{"formula": "K3Na3BiSb (potassium sodium bismuth antimonide)", "sg": "Cm", "xc": "DFT-r2SCAN", "remark": "doubtful: it includes the strain energy of another functional's geometry", "ΔE_mix vs. P3m1 K3Na3Bi2 and P3m1 K3Na3Sb2 [meV per atom]": 0.709}